Calculated properties

When an O atom (of a hydroxyl; neighbours Ga at 1.89 Å (which has 4 O), Ga at 1.92 Å (4 O); H at 1.003 Å; 1.0 Å from the defect) at interstitial H (charge -1; as a hydroxyl; nearest metals Ga at 2.3 Å, In at 2.4 Å, Ga at 2.4 Å, Ga at 2.6 Å and In at 3.0 Å) in amorphous InGaZnO4 is calculated with DFT (r2SCAN) (remark: not checked against measurements; a learned potential made the glass; metals trap two of the electrons, and in HSE06 such forms are almost never as stable as charge +1; includes a lasting rearrangement of the glass; without the cell's charged background, about 0.2 eV higher per unit of positive charge; with the core hole its sign may differ), the initial-state O 1s binding-energy shift (relative to its element's mean in the defect-free film) is 0.74 eV and the initial-state O 1s binding-energy shift (relative to the same atom without the defect) is 0.92 eV.